First-principles data

AlHF2 adsorbed on W(110)
functional: rev-vdW-DF2
shortest bond from adsorbate Al to surface W: 2.68 Å
shortest bond from adsorbate F to surface W: 2.24 Å
shortest bond from adsorbate H to surface W: 1.84 Å
longest Al-F bond length within the adsorbate: 1.78 Å
Al-H bond length within the adsorbate: 1.83 Å